DFT results

Calculations on the BaPSe<sub>3</sub> (010) surface in P2<sub>1</sub>/c (8.1 Å thick film) with HSE06@PBE (remark: doubtful: the step to a band edge, which was taken from another method's bands, may not hold here) yield an electron affinity of 4.26 eV.
Calculations on a 2D slab of chromic bromide with DFT-PBEsol yield an electron affinity of 4.57 eV.
As measured, ZrO2 (phase not stated) has an electron affinity of 2.07 eV. Calculations on the monoclinic zirconium(IV) oxide (010) surface (10.4 Å thick film) with DFT-HSE06 (remark: doubtful: the cell's symmetry or starting geometry may have kept it from a lower structure) yield an electron affinity of 1.43 eV.
With DFT-PBE, we obtain for the (11-20) surface of Mg2PCl in P3m1 (4.0 Å film) an electron affinity of 3.29 eV.